Q: What does DD-r²SCANH give for CuTaF6 (P42/mcm) (on the lattice of NaTaF6)?
A: The calculated bandgap is 5.56 eV.

Q: What does SCAN+rVV10 give for MnFeGe (Pmmn, No. 59) (+2.4% biaxial strain in the (001) plane, other dimensions held)?
A: The N(E) within ~0.2 eV of E_F is 0.479 states/eV per atom, the spin polarization P close to the Fermi level is -36.03 % and the largest single-site spin moment (m_max) is 3.279 μB.

Q: What does PBEsol give for LiAuSe (Cmcm, No. 63)?
A: The minimum optical phonon frequency ω_min at the Γ point (imaginary modes negative) is 28.84 1/cm.

Q: What does HSE06+D3(BJ) give for BTe (P-3m1, No. 164)?
A: The calculated minimum vertical band gap is 3.370 eV and the median photon energy of the optical transitions is 5.634 eV.

Task: estimate the rVV10 result for C₆FI₂N₃O₆ (C2, No. 5) (at 2 GPa).
Answer: calculated bandgap 1.43 eV

Task: estimate the PBEsol result for Sr₂AgO₂Br (R-3m, No. 166).
Answer: CBM effective mass 0.54 m_0

Q: What does r2SCAN give for CaB₂Se₄ (Cccm, No. 66) (remark: doubtful)?
A: The hole eff. mass (directional harmonic avg.) is 0.532 m_0.

Task: estimate the LDA result for MgAu₂SnS₄ (P-42m, No. 111).
Answer: volume 22.8 Å³/atom

Q: What does HSE06 give for Ba4RhAg3 (R-3m)?
A: The volume is 32.6 Å³/atom.

Task: estimate the r2SCAN result for CsRb₃P₂Br₁₀ (Pmm2, No. 25) (at 1.5 GPa) (remark: doubtful).
Answer: CBM effective mass 0.56 m_0

Q: What does r2SCAN give for Mg₂LaAs₂ (P-3m1, No. 164) (+1.5% biaxial strain in the (0001) plane)?
A: The N(E) within ~0.2 eV of E_F is 0.378 states/eV per atom, the strain energy per atom is 3.687 meV atom⁻¹ and the mean biaxial stress (tension positive) is 1.697 GPa.

Q: What does r2SCAN give for Ba₄MgAgSn₄ (Cm, No. 8)?
A: The shortest center-to-vertex distance in the Ba coordination polyhedron is 3.535 Å and the longest center-to-vertex distance in the Ba coordination polyhedron is 4.728 Å.

Task: estimate the r²SCAN50 result for In₃Al₂P₂Sb₃ (R3m, No. 160) (+2.4% uniaxial strain along [1-100]).
Answer: calculated minimum vertical band gap 2.154 eV

Q: What does HSE06 give for YSc₂AlC (P4/mmm, No. 123)?
A: The bulk modulus is 99 GPa.

Task: estimate the r²SCAN+D3(BJ)-ATM result for CCl₃F₃Si (C2/m, No. 12).
Answer: calculated bandgap 6.84 eV

Q: What does r2SCAN give for CaNiO₂ (P4/mmm, No. 123) (at 12 GPa)?
A: The relative change in volume ΔV/V_0 is -7.530 %.

Task: estimate the vdW-DF3-opt1 result for RuAu₇ (Fm-3m, No. 225).
Answer: N(E) within ~0.2 eV of E_F 0.885 states/eV per atom

Task: estimate the PET-OMat-S (machine-learned potential) result for Co₂Au₃In₂Bi (Pmm2, No. 25).
Answer: volume 19.6 Å³/atom

Task: estimate the MACE-MPA-0 (machine-learned potential) result for LiLuNiSi (F-43m, No. 216).
Answer: minimum optical phonon frequency ω_min at the Γ point (imaginary modes negative) 170.2 1/cm

Task: estimate the B3LYP result for 75R-SiC (R3m).
Answer: calculated bandgap 3.58 eV
Experimentally, SiC (hexagonal, c = 1.5117 nm, P63mc) has a band gap of 2.86 eV (300 K).

Q: What does r2SCAN give for Y₃CoZn₂ (P4/mmm, No. 123) (at 2 GPa)?
A: The magnetic moment is 0.09 μ_B/atom.

Q: What does r2SCAN give for Zr4AsSe5 (C2/m) (-2.4% biaxial strain in the (001) plane)?
A: The volume is 23.1 Å³/atom.

Q: What does rSCAN give for LiBSe2 (I-42d)?
A: The calculated minimum vertical band gap is 2.394 eV.

Q: What does r²SCAN+rVV10 give for Cr2B3 (Cmcm)?
A: The calculated bandgap is 0.00 eV.